O<sub>3</sub>SYb<sub>4</sub> (#221) by WC (remark: doubtful: it includes the strain energy of another functional's geometry) => ΔH<sub>mix</sub> relative to YbO (Fm-3m) and YbS (Fm-3m) 200.7 meV atom⁻¹